First-principles data

Crystal, Case, Functional, Remark, Result
"InGaZnO₄ (amorphous, low density, 4.75 g/cm³)", "H atom (neighbours Zn at 1.82 Å (which has 3 O), Zn at 1.87 Å (3 O), In at 1.97 Å (5 O); nearest O at 2.70 and 2.73 Å) at an O vacancy holding two H (charge 0; as two H on metals; the missing O was bonded to 1 In and 3 Zn; nearest metals Zn at 1.8 Å, In at 1.9 Å, Zn at 2.0 Å, Zn at 3.2 Å and Zn at 3.2 Å)", HSE06 on r2SCAN geometries, "such values missed their lab check, which had only other elements; a learned potential made the glass; includes a lasting rearrangement of the glass", quadrupole coupling C_Q of ²H -0.042 MHz; field-gradient asymmetry η 0.78
clean Si(001)-(2×1) surface, "gain peak (mostly the symmetric Ge-H stretch of GeH3 bonded to Si) in the infrared difference spectrum (after less before, reacting groups only, field normal to the surface, 20 cm-1 line width) of the step GeH4(g) → GeH3* + H* (at the two atoms of one dimer (bare Si and bare Si)), supercell cross-section 2.4 nm²", r2SCAN+rVV10, not checked against measurements; the product may have lower forms, "infrared intensity gained (per cell, as that of one line of the same height) 20 km/mol"
clean InP(110), "reaction NH3(g) → NH2* + H* (dissociative adsorption; NH2 goes to the In atom and H to the P atom) at two bonded surface atoms (bare In and bare P), 1.47 nm² cell", rev-vdW-DF2//r2SCAN+rVV10, r2SCAN+rVV10 missed its lab check on barriers, activation barrier (from the adsorbed state) 1.83 eV; transition-state energy (relative to the separated reactants) 0.71 eV; reverse barrier 0.19 eV
α-cristobalite SiO2(101) with 4.9 single silanols per nm², "band of the O-H stretch of hydrogen-bonded OH bonded to Si (the higher in wavenumber of 2 such; one mode per cell) at the reacting site after the step O-H* + SiMe3(NC4H8) → O-SiMe2(NC4H8)* + CH4, 1.6 nm² cell", rev-vdW-DF2, such values missed their lab check in r2SCAN+rVV10; the product may have lower forms, harmonic wavenumber 3372 cm-1